Formula, System, Theory, Remark, in-plane surface stress τ in the direction of the 5.20 Å cell vector (positive in tension) [N/m], Surface stress perpendicular to the 5.20 Å cell edge (tensile positive) [N/m], Magnitude of the shear component of the surface stress along the 5.20 Å axis [N/m]
a free-standing (100) film of 6 cation layers cut from non-polar orthorhombic (Pbcn) HfO2, "indexed on a 4.9 × 5.7 × 5.2 Å cell, bare", r2SCAN+rVV10, not checked against measurements, -3.98, -0.75, 0.00
"substrate-free ZrO2 film 8 cation layers thick, cut parallel to the (100) plane of the tetragonal P42/nmc crystal", "3 adsorbed HCl per face per 37 Å² surface unit cell, indices based on a 3.6 × 3.6 × 5.2 Å unit cell", r2SCAN+rVV10, not checked against measurements, -1.88, 0.81, 0.05
"unsupported w-ZnO(11-20) film (P6_3mc, 5 cation layers)", unpassivated, r2SCAN+rVV10, not checked against measurements, -0.80, -0.27, 0.00